Computed values

With HSE06 + SOC, we obtain for electrons in TlVO3 (Pbcm) a Seebeck coefficient at 600 K and a carrier concentration of 1e+18 cm⁻³ of -793 μV K⁻¹, a Seebeck coefficient at 600 K and a carrier concentration of 1e+19 cm⁻³ of -594 μV K⁻¹, a Seebeck coefficient at 600 K and a carrier concentration of 1e+20 cm⁻³ of -397 μV K⁻¹ and a Seebeck coefficient at 600 K and a carrier concentration of 1e+21 cm⁻³ of -204 μV K⁻¹. Calculations on free holes in In$_2$S (P31m) with HSE06 + SOC yield a Seebeck coefficient at 600 K and a carrier concentration of 1e+18 cm⁻³ of 68 μV K⁻¹, a Seebeck coefficient at 600 K and a carrier concentration of 1e+19 cm⁻³ of 69 μV K⁻¹, a Seebeck coefficient at 600 K and a carrier concentration of 1e+20 cm⁻³ of 78 μV K⁻¹ and a Seebeck coefficient at 600 K and a carrier concentration of 1e+21 cm⁻³ of 53 μV K⁻¹.